Calculated properties

According to ωB97M-V/SMD//B3LYP-D4, the breaking of the Si-Ge bond in a cluster model of SiGe, SiH2(GeH3)-GeH3, on reaction with HF2⁻ in the aqueous phase (no further explicit waters, etchant at 1 mol/L, associative path) (remark: this method missed its lab check; with so few waters the barrier may be far off; ωB97M-V's barriers for Ge and SiGe are far above those from measured etch rates) has a Gibbs energy barrier at 25 °C (largest rise from the reactants or any minimum reached first) of 62.2 kJ/mol, a log10 of the Eyring rate per bond in s⁻¹ (25 °C, 1 mol/L of etchant) of 1.9 and a log10 of the second-order Eyring rate constant per bond in L mol⁻¹ s⁻¹ (25 °C, dilute limit) of 1.9. According to LC-ωPBE-D3(BJ)/SMD//B3LYP-D4, the aqueous cleavage of the Ga-O bond of GaCl2(H2O)-OGa(OH)2(H2O) (a cluster model of Ga2O3) by acid hydrolysis with H3O⁺ (3 further explicit waters, etchant at 1 mol/L, hydrolysis) (remark: this method missed its lab check; the metal has fewer neighbors than in many solids, so may react far more easily than its film; the metal may hold too few waters; ωB97M-V's barriers on metals are below measured ones; forms with a further bridge, which can be much lower, were left out) has a Gibbs energy barrier at 25 °C (largest rise from the reactants or any minimum reached first) of 26.5 kJ/mol and a log10 of the Eyring rate per bond in s⁻¹ (25 °C, 1 mol/L of etchant) of 8.1. At the r2SCAN-D4/SMD//B3LYP-D4 level, aqueous Si–Si hydrolysis of the silicon model cluster SiH2(SiH3)–SiH3 (6 further explicit waters, in pure water, direct path with no adduct) (remark: this method missed its lab check) shows a Gibbs energy barrier at 25 °C (largest rise from the reactants or any minimum reached first) of 115.3 kJ/mol and a log10 of the Eyring rate per bond in s⁻¹ (25 °C, in pure water) of -7.4. According to r2SCAN-D4/SMD//B3LYP-D4, rupture of the Si–N linkage of Si(CH2SiH3)(OH)2-NHSiH3 (a molecular model of SiCN) on attack by HF together with HCl in water (3 further explicit waters, etchant at 1 mol/L, its parts already together, associative path) (remark: this method missed its lab check; ωB97M-V's Si-N barriers are far below those from measured etch rates) has a Gibbs energy barrier at 25 °C (largest rise from the reactants or any minimum reached first) of 25.4 kJ/mol and a log10 of the Eyring rate per bond in s⁻¹ (25 °C, 1 mol/L of preassociated etchant) of 8.4. According to ωB97M-V/C-PCM//B3LYP-D4, the aqueous oxidation of the Si-H bond of SiH(SiH3)(OH)-H (a cluster model of silicon) by peracetic acid (3 further explicit waters, etchant at 1 mol/L, multistep oxidation) (remark: this method missed its lab check) has a Gibbs energy barrier at 25 °C (largest rise from the reactants or any minimum reached first) of 106.0 kJ/mol and a log10 of the Eyring rate per bond in s⁻¹ (25 °C, 1 mol/L of etchant) of -5.8. At the DLPNO-CCSD(T)/CBS//B3LYP-D4 plus ωB97M-V/SMD solvation level, aqueous W-O scission with F⁻ as the etching species (WO2(OH)-OWO2OH cluster for WO3) (3 further explicit waters, etchant at 1 mol/L, a path on which the metal first binds the new group) (remark: this method missed its lab check; rough, as its top isn't a saddle; the metal has fewer neighbors than in many solids, so may react far more easily than its film; the metal may hold too few waters; ωB97M-V's barriers on metals are below measured ones; forms with a further bridge, which can be much lower, were left out) shows a Gibbs energy barrier at 25 °C (largest rise from the reactants or any minimum reached first) of 47.7 kJ/mol and a log10 of the Eyring rate per bond in s⁻¹ (25 °C, 1 mol/L of etchant) of 4.4. According to PBE0-D3(BJ)/SMD//B3LYP-D4, water attack on cluster-modeled Y2O3 (Y(OH)F(H2O)-OY(OH)2(H2O)) with Y-O bond rupture in aqueous solution (3 further explicit waters, in pure water, hydrolysis) (remark: this method missed its lab check; the metal has fewer neighbors than in many solids, so may react far more easily than its film; the metal may hold too few waters; ωB97M-V's barriers on metals are below measured ones; forms with a further bridge, which can be much lower, were left out) has a Gibbs energy barrier at 25 °C (largest rise from the reactants or any minimum reached first) of 33.5 kJ/mol and a log10 of the Eyring rate per bond in s⁻¹ (25 °C, in pure water) of 6.9. According to LC-ωPBE-D3(BJ)/SMD//B3LYP-D4, Si-O bond breaking by H3PO4(aq) in SiO2 modeled as a Si(OSiH3)F2-OSiH3 cluster (2 further explicit waters, etchant at 1 mol/L, an alternative to the lowest path found, associative path) (remark: this method missed its lab check) has a Gibbs energy barrier at 25 °C (largest rise from the reactants or any minimum reached first) of 60.8 kJ/mol.